Simulation summary

compound, symmetry, system, functional, remark, result
bare monoclinic-phase HfO2 (-111) substrate, -, "N atom (bonded to 3 H, and to Hf of the surface; donating an H bond to O) of intact adsorbed NH3, coverage 0.76 per nm²", HSE06 ΔSCF on r2SCAN+rVV10 geometries, "its lab check passed, but had no case like this", "core-level N 1s binding energy (from the vacuum level of the adsorbate-free surface, calibrated to one measured line) 405.74 eV"
AlMe2Cl adsorbed on a free monolayer of WS2, -, "coverage 0.72 per nm², intact", r2SCAN+rVV10, -, deformation energy of the surface 0.01 eV; deformation energy of the adsorbate 0.13 eV; interaction energy of the deformed adsorbate and surface -0.69 eV; nonlocal dispersion term of the adsorption energy -0.35 eV
gas-phase ion-pair formation e⁻ + GaEtCl2 → GaCl2⁻ + C2H5⁺ + e⁻, -, -, B2GP-PLYP-D3(BJ)//ωB97X-D3(BJ), not checked against measurements, thermochemical threshold energy at 0 K 8.07 eV
H2O + Si(OH)3(NHSiF3) reaction yielding SiF3(NH2) + Si(OH)4 in water, -, "undissociated molecules at 1 mol/L in pure water, no explicit solvent", LC-ωPBE-D3(BJ)/SMD//B3LYP-D4, checked against only a few measurements, Gibbs energy of reaction at 25 °C -42.2 kJ/mol
gaseous La(iPrCp)2⁻, -, "singlet, anion of: bis(isopropylcyclopentadienyl)lanthanum", ωB97X-D3(BJ), a ground state's spin is unsure, Hirshfeld charge on the La atom -0.06 e; Hirshfeld charge on each isopropylcyclopentadienyl ligand -0.47 e
InGaZnO4, P2/m, "magnesium–hydrogen defect pair (Mg_Zn–H_i), Ga and Zn ordered in rows, charge +1", r²SCAN, "such values missed their lab check, which had only other elements", initial-state Zn 2p binding-energy shift from the perfect crystal (one atom 2.7 Å from the defect's centre) 0.69 eV; initial-state Ga 2p binding-energy shift from the perfect crystal (one atom 2.7 Å from the defect's centre) 0.62 eV; initial-state In 3d binding-energy shift from the perfect crystal (one atom 3.0 Å from the defect's centre) 0.47 eV; initial-state Ga 2p binding-energy shift from the perfect crystal (one atom 3.3 Å from the defect's centre) 0.66 eV; initial-state Ga 2p binding-energy shift from the perfect crystal (one atom 3.9 Å from the defect's centre) 0.40 eV; initial-state Zn 2p binding-energy shift from the perfect crystal (one atom 3.9 Å from the defect's centre) 0.40 eV
Mo, Im-3m, "step edge parallel to [001] between (110) terraces, unreconstructed, one layer high", LDA on rescaled PBEsol geometries, the same calculation in r2SCAN+rVV10 missed its lab check, ratio of step energies (this one's per length to that of the step along [1-11]) 1.31; step formation energy per length (extrapolated to an isolated step from terraces 4.4 to 13.3 Å wide) 222.5 meV/Å
the gas-phase dissociation GeF(OH)2⁺ → GeF(OH)⁺ + OH, -, -, ωB97M-V//ωB97X-D3(BJ), not checked against measurements, dissociation energy at 0 K 4.05 eV
Ir(cyclo[CCHCHCHCH])(C2H4)2 adsorbed on Ir(111), -, -, r2SCAN+rVV10//rev-vdW-DF2, the same calculation in rev-vdW-DF2 missed its lab check, "formation energy (against Ir(s), CH4(g) and H2(g)) 8.16 eV"
"HfO2:(Mg,Ta) in the polar Pca2₁ phase, on 6.25% and 12.5% of cation sites respectively", -, "stress-free, one quasi-random Hf26Ta4Mg2O64 cell", HSE, not checked against measurements, Hill bulk modulus 195 GPa; Hill shear modulus 109 GPa
reaction Ti(N(CH3)2)3* → Ti(N(CH3)2)2* + N(CH3)2* on Si-terminated C54-TiSi2(111), -, -, RPBE//rev-vdW-DF2, "no saddle, as the path falls straight to the products", energy of the proposed path's top above the adsorbed reactant 0.33 eV
an adatom of O on free-standing monolayer 1T-ZrSe2, -, -, HSE, a lower state was found, most stable charge with Fermi level in mid gap -2 e